{"formula": "Li6Hf2Se7", "sg": "C2/c", "xc": "revPBE", "remark": "doubtful: it includes the strain energy of another functional's geometry", "formation energy [eV/atom]": -1.23}
{"formula": "AgNi3Al4", "sg": "P4/mmm", "xc": "DFT-r2SCAN", "formation energy [eV/atom]": -0.53}